DFT results

GaAlP<sub>2</sub> in P-4m2 by DFT (PBEsol) (remark: doubtful) => mean electron mass 0.39 m_e
hexagonal LaCl3 in P63/m by PET-OMAD-S (machine-learned potential) => lowest optical phonon at the zone centre (negative if imaginary) 62.51 cm⁻¹